Simulation summary

ωB97M-V//ωB97X-D3(BJ) run on gaseous TaCl4(OAc), name: (acetato)tetrachlorotantalum finished: Cl 3p share of the orbital emptied by vertical ionization = 92 %, O 2p share of the orbital emptied by vertical ionization = 7 %, root-mean-square radius of the orbital emptied by vertical ionization = 2.2 Å
ωB97M-V//ωB97X-D3(BJ) run on gaseous LaCl3(C2H4), name: trichloro(ethylene)lanthanum finished: Cl 3p share of the orbital emptied by vertical ionization = 96 %, root-mean-square radius of the orbital emptied by vertical ionization = 2.7 Å
ωB97M-V//ωB97X-D3(BJ) run on gaseous GeCl2(OH2), name: aquadichlorogermanium finished: Cl 3p share of the orbital emptied by vertical ionization = 50 %, Ge 4s share of the orbital emptied by vertical ionization = 27 %, Ge 4p share of the orbital emptied by vertical ionization = 20 %, root-mean-square radius of the orbital emptied by vertical ionization = 2.0 Å
ωB97M-V//ωB97X-D3(BJ) run on gaseous MoSCl4, name: tetrachlorosulfidomolybdenum finished: Cl 3p share of the orbital emptied by vertical ionization = 99 %, root-mean-square radius of the orbital emptied by vertical ionization = 2.3 Å
ωB97M-V//ωB97X-D3(BJ) run on gaseous AlCl3(C2H4), name: trichloro(ethylene)aluminium finished: Cl 3p share of the orbital emptied by vertical ionization = 100 %, root-mean-square radius of the orbital emptied by vertical ionization = 2.3 Å
ωB97M-V//ωB97X-D3(BJ) run on gaseous Ta(SiCl3)Cl4, name: tetrachloro(trichlorosilyl)tantalum finished: Cl 3p share of the orbital emptied by vertical ionization = 51 %, Ta 5d share of the orbital emptied by vertical ionization = 19 %, Si 3p share of the orbital emptied by vertical ionization = 15 %, Si 3s share of the orbital emptied by vertical ionization = 9 %, share of the orbital emptied by vertical ionization that lies outside the free atoms' occupied shells = 5 %, root-mean-square radius of the orbital emptied by vertical ionization = 2.2 Å
ωB97M-V//ωB97X-D3(BJ) run on gaseous SnCl2(NEtMe), name: dichloro(ethylmethylamido)tin finished: Cl 3p share of the orbital emptied by vertical ionization = 36 %, Sn 5s share of the orbital emptied by vertical ionization = 30 %, Sn 5p share of the orbital emptied by vertical ionization = 24 %, N 2p share of the orbital emptied by vertical ionization = 5 %, root-mean-square radius of the orbital emptied by vertical ionization = 2.1 Å
ωB97M-V//ωB97X-D3(BJ) run on gaseous GeCl2(SMe2), name: dichloro(dimethyl sulfide)germanium finished: Cl 3p share of the orbital emptied by vertical ionization = 32 %, Ge 4s share of the orbital emptied by vertical ionization = 24 %, Ge 4p share of the orbital emptied by vertical ionization = 22 %, S 3p share of the orbital emptied by vertical ionization = 16 %, root-mean-square radius of the orbital emptied by vertical ionization = 2.2 Å
ωB97M-V//ωB97X-D3(BJ) run on gaseous WF4Cl2, name: dichlorotetrafluorotungsten finished: Cl 3p share of the orbital emptied by vertical ionization = 87 %, F 2p share of the orbital emptied by vertical ionization = 9 %, root-mean-square radius of the orbital emptied by vertical ionization = 1.4 Å
ωB97M-V//ωB97X-D3(BJ) run on gaseous SnCl2(SMe2), name: dichloro(dimethyl sulfide)tin finished: Cl 3p share of the orbital emptied by vertical ionization = 30 %, Sn 5s share of the orbital emptied by vertical ionization = 29 %, Sn 5p share of the orbital emptied by vertical ionization = 22 %, S 3p share of the orbital emptied by vertical ionization = 14 %, root-mean-square radius of the orbital emptied by vertical ionization = 2.2 Å
ωB97M-V//ωB97X-D3(BJ) run on gaseous SiH2FCl, name: chlorofluorosilane finished: Cl 3p share of the orbital emptied by vertical ionization = 61 %, H 1s share of the orbital emptied by vertical ionization = 30 %, Si 3p share of the orbital emptied by vertical ionization = 4 %, root-mean-square radius of the orbital emptied by vertical ionization = 1.8 Å
ωB97M-V//ωB97X-D3(BJ) run on gaseous NbF2Cl3, name: trichlorodifluoroniobium finished: Cl 3p share of the orbital emptied by vertical ionization = 85 %, F 2p share of the orbital emptied by vertical ionization = 12 %, root-mean-square radius of the orbital emptied by vertical ionization = 1.5 Å
ωB97M-V//ωB97X-D3(BJ) run on gaseous GeCl2(NCMe), name: (acetonitrile)dichlorogermanium finished: Cl 3p share of the orbital emptied by vertical ionization = 49 %, Ge 4s share of the orbital emptied by vertical ionization = 27 %, Ge 4p share of the orbital emptied by vertical ionization = 20 %, root-mean-square radius of the orbital emptied by vertical ionization = 2.0 Å
ωB97M-V//ωB97X-D3(BJ) run on gaseous TiFCl3, name: trichlorofluorotitanium finished: Cl 3p share of the orbital emptied by vertical ionization = 100 %, root-mean-square radius of the orbital emptied by vertical ionization = 2.3 Å
ωB97M-V//ωB97X-D3(BJ) run on gaseous AuCl(CO), name: carbonylchlorogold finished: Cl 3p share of the orbital emptied by vertical ionization = 85 %, Au 5d share of the orbital emptied by vertical ionization = 10 %, root-mean-square radius of the orbital emptied by vertical ionization = 1.6 Å
ωB97M-V//ωB97X-D3(BJ) run on gaseous IrCl4, name: iridium tetrachloride finished: Cl 3p share of the orbital emptied by vertical ionization = 100 %, root-mean-square radius of the orbital emptied by vertical ionization = 2.2 Å